Simulation summary

| formula | system | method | remark | energy shift of the bands in cation layer 1 upon defect formation (EF set to zero) [eV] | energy shift of the bands in cation layer 2 upon defect formation (EF set to zero) [eV] | energy shift of the bands in cation layer 3 upon defect formation (EF set to zero) [eV] | energy shift of the bands in cation layer 4 upon defect formation (EF set to zero) [eV] | energy shift of the bands in cation layer 5 upon defect formation (EF set to zero) [eV] | energy shift of the bands in cation layer 6 upon defect formation (EF set to zero) [eV] |
|---|---|---|---|---|---|---|---|---|---|
| short-circuited metal-ferroelectric-metal capacitor with (001)-oriented Pca21 Hf0.5Zr0.5O2 and RhAl(110) electrodes | 8 cation planes thick, ordered alloy, CsCl-type RhAl strained to fit the film, abrupt single-domain model, polarization counted from cubic fluorite, polarized from bottom to top, with one O vacancy in the outermost layer at the bottom interface, one per 79 Å², neutral cell, planes counted from the interface that the polarization points away from | r²SCAN+rVV10 | not checked against measurements | -0.10 | -0.08 | -0.07 | -0.04 | -0.02 | -0.01 |
| short-circuited metal-ferroelectric-metal capacitor with (001)-oriented Pca21 Hf0.5Zr0.5O2 and RuAl(110) electrodes | 8 cation planes thick, ordered alloy, CsCl-type RuAl strained to fit the film, abrupt single-domain model, polarization counted from cubic fluorite, polarized from bottom to top, with one O vacancy in the outermost layer at the top interface, one per 79 Å², neutral cell, planes counted from the interface that the polarization points away from | r²SCAN+rVV10 | not checked against measurements | 0.00 | 0.00 | 0.00 | 0.00 | 0.00 | -0.02 |
| TiN/o-Hf0.5Zr0.5O2/TiN stack in short circuit ((001)-oriented Pca2_1 film, Ti-terminated (111) electrodes) | 8 cation planes thick, ordered alloy, rock-salt TiN strained to fit the film, abrupt single-domain model, polarization counted from cubic fluorite, polarized from bottom to top, with one O vacancy between cation planes 1 and 2 from the bottom, on a site that is threefold in the bulk, one per 79 Å², neutral cell, planes counted from the interface that the polarization points away from | r²SCAN+rVV10 | not checked against measurements; the film became distorted at an interface | 0.08 | 0.06 | 0.06 | 0.03 | 0.01 | 0.00 |
| a shorted capacitor of polar (Pca21) Hf0.5Zr0.5O2 (001) between Mo(110) electrodes | 8 cation planes thick, ordered alloy, bcc Mo strained to fit the film, abrupt single-domain model, polarization counted from cubic fluorite, polarized from bottom to top, with one O vacancy between cation planes 3 and 4 from the bottom, on a site that is threefold in the bulk, one per 79 Å², neutral cell, planes counted from the interface that the polarization points away from | r²SCAN+rVV10 | not checked against measurements; the defect is spread over several sites | -0.23 | -0.49 | -0.53 | -0.47 | -0.31 | -0.15 |
| shorted FeCAP made of (111)-oriented Pca21 ZrO2 and Ru(0001) electrodes | 6 cation planes thick, hcp Ru strained to fit the film, abrupt single-domain model, polarization counted from cubic fluorite, polarized from bottom to top, with one O vacancy in the outermost layer at the bottom interface, one per 46 Å², neutral cell, planes counted from the interface that the polarization points away from | r²SCAN+rVV10 | not checked against measurements | -0.03 | -0.11 | -0.08 | -0.04 | -0.02 | 0.01 |
| wurtzite AlN(0001) slab between two MoSi2(110) contacts held at equal potential | 8 cation planes thick, tetragonal MoSi2 strained to fit the film, abrupt single-domain model, polarized from bottom to top, with one N moved from the film's outermost layer into the electrode at the top interface, one per 75 Å², neutral cell, planes counted from the interface that the polarization points away from | r²SCAN+rVV10 | not checked against measurements; an electrode reconstructed | -0.07 | -0.16 | -0.26 | -0.36 | -0.45 | -0.50 |
| shorted FeCAP made of (001)-oriented Pca21 Hf0.5Zr0.5O2 and Rh(110) electrodes | 8 cation planes thick, ordered alloy, fcc Rh strained to fit the film, abrupt single-domain model, polarization counted from cubic fluorite, polarized from bottom to top, with one O moved from the film's outermost layer into the electrode at the bottom interface, one per 79 Å², neutral cell, planes counted from the interface that the polarization points away from | r²SCAN+rVV10 | not checked against measurements; the moved atom left the layer that it was put in | -0.13 | -0.14 | -0.13 | -0.10 | -0.08 | -0.05 |
| a shorted capacitor of polar (Pca21) Hf0.5Zr0.5O2 (001) between Ta-ended TaN(111) electrodes | 8 cation planes thick, ordered alloy, rock-salt TaN strained to fit the film, abrupt single-domain model, polarization counted from cubic fluorite, polarized from bottom to top, with one O vacancy in the outermost layer at the top interface, one per 79 Å², neutral cell, planes counted from the interface that the polarization points away from | r²SCAN+rVV10 | not checked against measurements; an electrode reconstructed | 0.00 | -0.01 | -0.02 | -0.03 | -0.04 | -0.05 |
| a shorted capacitor of polar (Pca21) Hf0.5Zr0.5O2 (111) between Pt(111) electrodes | 6 cation planes thick, ordered alloy, fcc Pt strained to fit the film, abrupt single-domain model, polarization counted from cubic fluorite, polarized from bottom to top, with one O vacancy just above cation plane 1 from the bottom (by its place in the cubic fluorite), on a site that is fourfold in the bulk, one per 45 Å², neutral cell, planes counted from the interface that the polarization points away from | r²SCAN+rVV10 | not checked against measurements; an electrode reconstructed | -0.01 | -0.25 | -0.19 | -0.13 | -0.10 | -0.07 |
| a shorted capacitor of polar (Pca21) HfO2 (111) between Ru(0001) electrodes | 6 cation planes thick, hcp Ru strained to fit the film, abrupt single-domain model, polarization counted from cubic fluorite, polarized from bottom to top, with one O vacancy in the outermost layer at the top interface, one per 45 Å², neutral cell, planes counted from the interface that the polarization points away from | r²SCAN+rVV10 | not checked against measurements | 0.00 | 0.02 | 0.05 | 0.07 | 0.03 | 0.12 |
| a shorted capacitor of wurtzite Al0.67Sc0.33N (0001) between Si-ended NiSi2(111) electrodes | 8 cation planes thick, ordered alloy with zigzag chains of the rarer cation, fluorite-type NiSi2 strained to fit the film, abrupt single-domain model, polarized from bottom to top, with one N moved from the film's outermost layer into the electrode at the bottom interface, one per 83 Å², neutral cell, planes counted from the interface that the polarization points away from | r²SCAN+rVV10 | not checked against measurements; an electrode reconstructed; the defect is spread over several sites | -0.15 | -0.08 | -0.05 | -0.05 | -0.04 | -0.02 |
| wurtzite Al0.67Sc0.33N(0001) film sandwiched between Si-terminated CoSi2(111) electrodes under short-circuit conditions | 8 cation planes thick, ordered alloy with zigzag chains of the rarer cation, fluorite-type CoSi2 strained to fit the film, abrupt single-domain model, polarized from bottom to top, with one N moved from the film's outermost layer into the electrode at the top interface, one per 83 Å², neutral cell, planes counted from the interface that the polarization points away from | r²SCAN+rVV10 | not checked against measurements; an electrode reconstructed | -0.07 | -0.08 | -0.08 | -0.10 | -0.12 | -0.12 |
| shorted FeCAP made of (111)-oriented Pca21 Hf0.5Zr0.5O2 and Ru(0001) electrodes | 6 cation planes thick, ordered alloy, hcp Ru strained to fit the film, abrupt single-domain model, polarization counted from cubic fluorite, polarized from bottom to top, with one added H atom just under cation plane 2 from the bottom (by its place in the cubic fluorite), one per 45 Å², neutral cell, planes counted from the interface that the polarization points away from | r²SCAN+rVV10 | not checked against measurements | -0.14 | -0.35 | -0.24 | -0.15 | -0.08 | -0.01 |